{"compound": "trivalent Si center back-bonded to two Si atoms and one O atom near the interface of Si(001)/SiO2/HfO2", "system": "0.6 Å into the Si from interface 1, the upper (001) face of Si against SiO2, total charge 0, reaction: Si• + NH3 → Si-NH2 + H", "method": "hybrid DFT (HSE06)", "remark": "one path at one site in one model; the bonds that change differ from those named; the released atom ends up bonded, not free; may include a change elsewhere in the stack; the products have a lower arrangement; not checked against measurements", "ΔEFS vs. DB⁰ + NH3(g) [eV]": -0.17}
{"compound": "reaction of WBr* with H* forming W* and HBr* on W(110)", "method": "harmonic transition-state theory on rev-vdW-DF2", "remark": "this method missed its lab check on barriers", "log10 of the reverse rate coefficient in s⁻¹ per surface site at 300 °C, for unit coverages of the reacting species": 10.5}
{"compound": "NiSi", "space_group": "Pnma, No. 62", "system": "substitutional Sn on the Ni site, element-rich limits at μi = μi(pure element) or where a vacancy formation energy reaches zero, other compounds neglected", "method": "optB86b-vdW on r2SCAN geometries", "remark": "not checked against measurements", "E_sol(Sn), Ni-rich, μ_Sn = E_bulk(Sn) [eV]": 4.32, "E_sol(Sn), Si-rich, μ_Sn = E_bulk(Sn) [eV]": 3.34}
{"compound": "the aqueous cleavage of the Al-O bond of Al(OH)2(H2O)-OAl(OH)2(H2O) (a cluster model of Al2O3) by HO2⁻ (keeping its O-O bond)", "system": "3 further explicit waters, etchant at 1 mol/L, a path on which the metal first binds the new group", "method": "ωB97M-V/SMD//B3LYP-D4", "remark": "this method missed its lab check; includes the metal's uptake of water; the metal may hold too few waters; forms with a further bridge, which can be much lower, were left out", "electronic energy change on forming the reactant complex from the isolated reactants [kJ mol⁻¹]": -146.5, "TS1 electronic energy relative to the free reactants (Al-O bond forms) [kJ mol⁻¹]": -105.1, "ΔE_elec(separated reactants → IM1, bond unbroken, new metal-bound group other than H2O) [kJ mol⁻¹]": -103.6, "electronic energy change from the isolated reactants to transition state 2 (2 transfers of hydrogen) [kJ mol⁻¹]": -98.7, "electronic energy of the second intermediate (bond intact, new non-water ligand on the metal) relative to separated reactants [kJ mol⁻¹]": -125.9, "ΔE‡ of TS3 for 3 H transfers, measured from the separated reactants [kJ mol⁻¹]": -87.7}
{"compound": "RuAl", "space_group": "Pm-3m, No. 221", "system": "surface step running in the [010] direction on the (100) facet with aluminum termination, unreconstructed, one layer high, from the vicinal (401) surface with terraces 11.9 Å wide, second lowest-energy edge termination in PBEsol at midway chemical potentials, whose least coordinated atom is Al with 8 neighbours, with 0.5 fewer Al atoms per period than the crystal and its terraces would have", "method": "DFT (PBEsol)", "E_step(unrelaxed) − E_step(relaxed) per step period [meV]": -230, "number of missing neighbors within 3.09 Å per step period, in excess of those of the terraces": 2, "periodicity L along the step direction [Å]": 2.98, "h_step [Å]": 2.98}
{"compound": "gas-phase dissociation acac → CH3CCHC(O)CH3 + O", "system": "parent molecule: the neutral radical of the acetylacetonato ligand", "method": "ωB97M-V//ωB97X-D3(BJ)", "remark": "not checked against measurements", "0 K bond dissociation energy [eV]": 5.52}
{"compound": "the gas-phase silylation WF6 + Si2Cl6 → W(SiCl3)F5 + SiCl3F", "method": "ωB97X-D3(BJ)", "ΔS of reaction at 1 bar and 298 K [J/(mol K)]": 31.7, "ZPE correction to ΔH_rxn [kJ mol⁻¹]": 0.2}
{"compound": "C2H4* dissociation to CH2CH* + H* over ε-TaN(10-11) with N termination", "method": "r2SCAN+rVV10//rev-vdW-DF2", "remark": "not checked against measurements", "reaction energy with each species adsorbed separately [eV]": -0.49}
{"compound": "Rh_5 cluster adsorbed on Cu(111)", "system": "lowest-energy structure found, unreacted with the surface", "method": "r2SCAN+rVV10", "remark": "this method missed its lab check; the program warned about an electronic state", "binding energy per atom relative to isolated adatoms (positive = bound) [eV]": 1.03, "detachment energy of one atom to an isolated adatom [eV]": 1.15, "energy per atom relative to the bulk metal [eV]": 1.29, "energy released per atom on forming the adsorbed cluster from free gas-phase atoms (positive if exothermic) [eV]": 4.50, "E_frag (3 + 2 atoms, fragments adsorbed) [eV]": 1.63}
{"compound": "the gas-phase dissociation Pt(OAc)2⁻ → Pt(OAc) + OAc⁻", "method": "ωB97M-V//ωB97X-D3(BJ)", "remark": "not checked against measurements", "dissociation energy at 0 K [eV]": 2.96}
{"compound": "Al(CH3)F* dissociation to Al(CH3)* + F* on the (110) face of the γ phase of TiAl, Al-terminated", "method": "harmonic transition-state theory on optB88-vdW//rev-vdW-DF2", "remark": "the same calculation in rev-vdW-DF2 missed its lab check on barriers", "log10 of the forward rate constant in s⁻¹ at 200 °C": 8.6, "log10 of the forward rate constant in s⁻¹ at 300 °C": 9.4, "log10 of the forward rate constant in s⁻¹ at 400 °C": 9.9, "log10 of the reverse rate coefficient in s⁻¹ per surface site at 300 °C, for unit coverages of the reacting species": 11.7}
{"compound": "amorphous HfO2 and amorphous SiO2 between TiN(001) electrodes with 1.7 more O per nm²", "system": "Si atom (bonded to 3 O at 1.60 to 1.61 Å and 1 F at 1.63 Å; bonded to the added F; 3.6 Å into the amorphous SiO2 from the electrode's outer plane) at F on O's site (2.1 Å into the amorphous SiO2 from the electrode's outer plane) in a stack", "method": "DFT (r2SCAN)", "remark": "one small model of the interface", "ground-state QTAIM charge of Si [e]": 3.36, "number of screening electrons drawn onto the core-hole atom in states within roughly 1 eV of the Fermi energy": 0.01}
{"compound": "antipolar orthorhombic (Pbca) ZrO2 with Ca on 3.12% of the cation sites and compensating vacancies on 1.56% of the O sites", "system": "clamped to the polar phase's (111) plane at -2% biaxial strain, in its own lowest orientation, one quasi-random Zr31CaO63 cell", "method": "DFT (r2SCAN)", "remark": "not checked against measurements", "short lattice constant of the pseudocubic cell [Å]": 5.022, "bpc (apc ≤ bpc ≤ cpc) [Å]": 5.087, "largest pseudocubic lattice parameter [Å]": 5.240}
{"compound": "amorphous In-Ga-Zn oxide (In:Ga:Zn = 5:1:6)", "system": "O atom (bonded to 1 In and 3 Zn at 1.88 to 2.32 Å), defect-free, quenched sample 1", "method": "r2SCAN with semicore states", "remark": "such values missed their lab check; a learned potential made the glass", "¹⁷O QCC (C_Q) [MHz]": 3.57}
{"compound": "InGaZnO4", "space_group": "P2/m, No. 10", "system": "complex formed by an O vacancy and a Ga vacancy, cation-ordered cell, minimum-energy defect configuration for every charge state", "method": "DFT (r2SCAN)", "remark": "not checked against measurements", "minimum principal component of the elastic dipole tensor, charge state -1, Fermi level at the valence band maximum (positive for expansion) [eV]": -2.9, "middle eigenvalue of the elastic dipole tensor, charge state -1, EF at the valence band maximum (positive for lattice expansion) [eV]": 6.4, "maximum principal elastic dipole, charge -1, EF − E_VBM = 0 (positive for expansion) [eV]": 7.8}
{"compound": "a-HfO2 with an areal F density of 6.7 atoms nm⁻²", "system": "band of the skeletal bend at Hf bonded to five F and O (mixed with the skeletal bend at Hf bonded to two F and four O; 2 modes per cell), 1.2 nm² supercell", "method": "r2SCAN+rVV10", "remark": "such values missed their lab check in r2SCAN+rVV10; one small patch, and a learned potential made the glass; less sure, as it couples to atoms that were held", "harmonic frequency ω of the band's lowest-frequency mode [cm-1]": 499, "harmonic vibrational frequency of the band's highest mode [cm-1]": 503}
{"compound": "gas-phase reaction MoOBr4 → MoBr4 + O", "method": "ωB97M-V//PBE0-D3(BJ)", "remark": "not checked against measurements; unsure, as CCSD(T) disagrees", "molar enthalpy of reaction at 298 K [kJ mol⁻¹]": 414.3}
{"compound": "otherwise clean Ge(001)-2×1 at ε∥ = +1.5%", "system": "reaction Cl* + H* → HCl(g) (recombinative desorption) at the two atoms of one dimer (Ge-Cl and Ge-H), surface cell area 2.64 nm²", "method": "r2SCAN+rVV10", "remark": "this method missed its lab check on barriers", "energy barrier [eV]": 1.64, "activation energy of the reverse reaction starting from the adsorbed products [eV]": 0.00, "overall barrier height, largest energy difference between any state and a later, higher one, counting desorption [eV]": 1.97}
{"compound": "second transition structure along the aqueous reaction pathway for water-induced Ge–O scission in GeO2 modeled as a Ge(OH)3-OGe(OH)3 cluster", "system": "3 further explicit waters, in pure water, associative path; at this point: H transfer", "method": "ωB97M-V/SMD//B3LYP-D4", "Ge–O(leaving group) Wiberg bond index": 0.55, "q_IAO(central Ge) [e]": 1.73, "charge of the departing O atom in the intrinsic atomic orbital basis [e]": -0.94}
{"compound": "surface reaction RuF5(ads) + BH2(ads) → RuF4(ads) + BH2F(ads) on Ru(0001)", "method": "rev-vdW-DF2", "remark": "further bonds break past the saddle", "transition-state Ru–F bond length for the bond being broken [Å]": 2.06, "length of the forming F-B bond in the transition state [Å]": 2.06, "magnitude of the imaginary vibrational wavenumber at the saddle point, slab kept rigid [cm-1]": 126, "net Bader charge of the adsorbate at the transition state [e]": -1.43, "E_ZPE(TS) − E_ZPE(IS) [eV]": 0.00}
{"compound": "rutile TiO2 with 2 Ti replaced by Al and 1 oxygen vacancy in a supercell of 16 formula units", "system": "lowest arrangement found, (110) film at -1% biaxial strain, space group Fmm2, the ideal rutile cell's axes a ≤ b", "method": "DFT (PBEsol)", "remark": "the same calculation in PBEsol on the r2SCAN+rVV10 structure missed its lab check; the rutile cell can't hold a distortion that may lower it; for one orientation of the dopants", "optical dielectric constant along the a axis": 6.08, "relative permittivity at optical frequencies for E ∥ b": 6.08, "clamped-ion dielectric constant in the c direction": 7.53}
{"compound": "tetragonal (P42/nmc) ZrO2 with Sb on 6.25% of the cation sites and compensating vacancies on 1.56% of the O sites", "system": "stress-free, one quasi-random Zr30Sb2O63 cell", "method": "r2SCAN+rVV10", "remark": "this method missed its lab check", "total energy relative to the ferroelectric orthorhombic phase (Pca21) [meV per formula unit]": 3.6}
{"compound": "oxygen-deficient antipolar Pbca ZrO2 with cation fractions of 6.25% Al and 3.12% Ce compensated by vacancies at 1.56% of the oxygen positions", "system": "fully relaxed, single Zr29Al2CeO63 SQS", "method": "r2SCAN+rVV10", "volume/cation [Å^3]": 33.52}
{"compound": "rutile TiO2 with 2 Ti replaced by Y and 1 oxygen vacancy in a supercell of 8 formula units", "system": "most stable configuration found, (101)-oriented film pseudomorphic on MoO2, P1 symmetry", "method": "DFT (PBEsol)", "remark": "not checked against measurements", "energy cost of straining the stress-free cell [meV per formula unit]": 5.8, "mean in-plane stress (positive for tension) [GPa]": -0.2, "strain applied to the film plane via the basal-plane lattice parameter (tension positive) [%]": 2.06, "εin-plane imposed through lattice constant c (tensile strain positive) [%]": -11.12}
{"compound": "a-GaZnO (Ga:Zn = 1:5)", "system": "Zn atom (neighbours O at 1.91, 1.98 and 2.05 Å; nearest metal Zn at 2.81 Å; 2.03 Å from the defect) with the most spin in its sphere at an O vacancy holding one H (charge 0; as H on metal; the missing O was bonded to 5 Zn; nearest metals Zn at 2.0 Å, Zn at 2.2 Å, Zn at 2.2 Å, Zn at 2.4 Å and Zn at 2.4 Å)", "method": "HSE06 on r2SCAN geometries", "remark": "a learned potential made the glass; it may ionize in a larger cell; this form is never the stable one in HSE06", "integrated s spin density within the atom's PAW sphere [electrons]": 0.079, "np↑ − np↓ within the atomic PAW sphere [electrons]": 0.058, "local d spin magnetization in the PAW sphere [electrons]": 0.007}
{"compound": "SrNbO3", "space_group": "Pnma", "system": "r2SCAN structure, axes a < c < b", "method": "LAK + Boltzmann transport with a constant mean free path", "remark": "the same calculation in r2SCAN missed its lab check", "effective carrier density derived from the magnitude of the averaged Hall coefficient at 295 K [×10²² cm⁻³]": 2.03, "μH/λ at 295 K (mean free path λ in nm) [cm² V⁻¹ s⁻¹]": 2.08}
{"compound": "4H-SiC", "system": "complex formed by an O interstitial defect and an O interstitial defect, 4H polytype, charge -1, spin 1/2, about C1 symmetry, nucleus: Si with 4 C at 1.86 to 1.90 Å, 1.86 Å from the atom with the most spin", "method": "DD-PBE0 on HSE06 geometries", "remark": "this charge is never the stable one", "site spin magnetisation (Voronoi-cell integration) [electrons]": 0.013}
{"compound": "a-InZnO (In:Zn = 1:3)", "system": "O atom (neighbours Zn at 1.97 Å (which has 4 O), Zn at 2.03 Å (4 O), In at 2.19 Å (5 O), In at 2.39 Å (6 O); H at 2.18 Å; 2.18 Å from the defect) at interstitial H (charge 0; as H on metal; nearest metals Zn at 1.7 Å, Zn at 1.9 Å, In at 2.1 Å, In at 2.7 Å and Zn at 3.1 Å)", "method": "HSE06 on r2SCAN geometries", "remark": "a learned potential made the glass; the structure isn't a minimum in HSE06; this form is never the stable one in HSE06", "integrated s spin density within the atom's PAW sphere [electrons]": 0.006, "np↑ − np↓ within the atomic PAW sphere [electrons]": 0.139}
{"compound": "gas-phase reaction Al(CH3CH(CH2)CH3)2(iPr-amd) → AlH(CH3CH(CH2)CH3)(iPr-amd) + CH3C(CH2)CH3", "system": "iPr-amd: N,N'-diisopropylacetamidinate", "method": "PBE0-D3(BJ)", "remark": "the same calculation in ωB97M-V missed its lab check", "molar enthalpy of reaction at 298 K [kJ mol⁻¹]": 114.6, "reaction entropy ΔS at T = 298 K and p = 1 bar [J/(mol K)]": 187}
{"compound": "amorphous In-Ga-Zn oxide (In:Ga:Zn = 1:2:1)", "system": "O atom (bonded to 1 In and 2 Ga; to 1 In, 2 Ga and 1 Zn without the defect; 3.45 Å from the defect) at interstitial H (charge +1; as a hydroxyl; nearest metals Zn at 2.3 Å, Ga at 2.5 Å, In at 2.7 Å, Zn at 2.8 Å and Ga at 3.0 Å)", "method": "DFT (r2SCAN)", "remark": "such values missed their lab check; a learned potential made the glass; includes a lasting rearrangement of the glass", "¹⁷O QCC (C_Q) [MHz]": 6.45, "η (EFG)": 0.34}
{"compound": "a free-standing (001) film of 4 cation layers cut from polar orthorhombic (Pca21) Hf0.5Zr0.5O2", "system": "polar axis c, Hf and Zr in alternate planes, 1×2 cell, with 1 × (O²⁻ added on the positive face and O²⁻ taken off on the negative face) per 53 Å² cell", "method": "PBEsol on r2SCAN+rVV10 geometries", "remark": "not checked against measurements; it may have no barrier to the lower form; only metastable", "surface energy per unit area (mean of both faces) [J/m^2]": 1.86, "relative energy ΔE referenced to monoclinic P21/c bulk [meV per cation]": 822.7, "ΔE_vac (P+ surface minus P− surface) [eV]": 0.66}
{"compound": "Be-doped wurtzite ZnO with Be on 4.17% of cation sites", "system": "fully relaxed, single Zn46Be2O48 SQS", "method": "r2SCAN+rVV10", "calculated density [g cm⁻³]": 5.731, "effective IR-active phonon frequency for E ⊥ c [cm-1]": 413, "effective polar phonon frequency along c [cm-1]": 394}